Calculated properties

With LDA, we obtain for Si2CGe (P3m1) (+2% biaxial strain in the (10-10) plane, other dimensions held) a density of states within about 0.2 eV of the Fermi level of 0.245 states/eV per atom, an energy relative to the unstrained cell of 10.72 meV/atom and a mean in-plane stress, positive in tension of 5.679 GPa. With PET-MAD-S 1.6 (machine-learned potential), we obtain for Pt3PdGe2Si2 (Pm) (-0.8% uniaxial strain along [001]) a volume of 15.7 Å³/atom. Calculations on Au2NiSn (Fm-3m) with PBEsol yield a density of states within about 0.2 eV of the Fermi level of 0.589 states/eV per atom and a mean Fermi velocity of 5.939 10⁵ m/s. Calculations on HfTiN2 (P-6m2) (-3% biaxial strain in the (10-10) plane, other dimensions held) with PBEsol yield a density of states within about 0.2 eV of the Fermi level of 0.663 states/eV per atom, a spin polarisation near the Fermi level of 7.31 %, a largest spin moment on one atom of 0.280 μB and a mean in-plane stress, positive in tension of -23.56 GPa. With RPBE, we obtain for CaSc2SnO6 (R-3) a calculated smallest direct gap of 4.099 eV. With PBE, we obtain for Hf2CB (R-3m) a density of states within about 0.2 eV of the Fermi level of 0.391 states/eV per atom and a mean Fermi velocity of 5.866 10⁵ m/s. With r2SCAN, we obtain for SnSi11 (Cm) (at 6 GPa) (remark: doubtful: the gap is so narrow that the bands may be crossed or inverted) a calculated band gap of 0.12 eV. Calculations on ordered Sc0.5In0.25Ga0.25N (Pmm2) (+1% biaxial strain in the (001) plane) with PET-OMAD-S (machine-learned potential) yield a volume of 11.3 Å³/atom.